* K6 O7 Ti2 [P2<sub>1</sub>/c, #14]: HSE06 calculated band gap 5.03 eV
* ordered Ge<sub>0.5</sub>Si<sub>0.5</sub>O<sub>2</sub> [P3<sub>1</sub>21, #152], temperature: 300: r2SCAN lattice thermal conductivity along the most conductive direction at 300 K (BTE, r2SCAN) 9.49 W/(m K), directionally averaged lattice thermal conductivity κ<sub>l</sub> at 300 K for a monoisotopic composition (Peierls–Boltzmann equation, r2SCAN) 6.39 W/(m K), four-phonon contribution to the total scattering rate of heat-carrying phonons at 300 K (BTE, r2SCAN) 22.6 %, phonon MFP at 50% of cumulative κ<sub>L</sub> at 300 K from the Boltzmann transport equation with r2SCAN 41.8 nm, κ<sub>L</sub> along a at 300 K (BTE, r2SCAN) 4.77 W/(m K), κ<sub>ph</sub>(300 K) parallel to b from the Peierls–Boltzmann equation at the r²SCAN level 4.77 W/(m K)
* Si1 W2 [Fddd, #70]: r2SCAN D<sub>calc</sub> 15.23 g cm⁻³, energy above the convex hull of competing phases 1 meV per atom, crystal binding energy relative to isolated atoms 7.03 eV/atom, D(E<sub>F</sub>) 0.39 per eV per atom
* V-phase Sc<sub>2</sub>AlSi<sub>2</sub>(201): r2SCAN work function φ 4.04 eV
* Al2 Bi6 Ca5 [Pbam, #55]: G0W0@r²SCAN quasiparticle band narrowing at the Fermi energy (G₀W₀ on top of r²SCAN) -10 %, occupied quasiparticle bandwidth from one-shot GW on r2SCAN 4.24 eV, Z(E<sub>F</sub>) from r2SCAN-based G0W0 0.703
* silver antimony sulfide [Pnma, #62]: r²SCAN with the gap of HSE06, with independent particles largest principal static electronic refractive index n(0) 3.25, effective single-oscillator energy 4.1 eV
* ordered Mg<sub>0.75</sub>Cd<sub>0.25</sub>S [Pmn2<sub>1</sub>, #31]: HSE06 calculated band gap 3.88 eV
* wurtzite-derived Zn<sub>2</sub>PN<sub>3</sub>: r2SCAN lattice thermal conductivity along the most conductive direction at 300 K (BTE, r2SCAN) 33.87 W/(m K)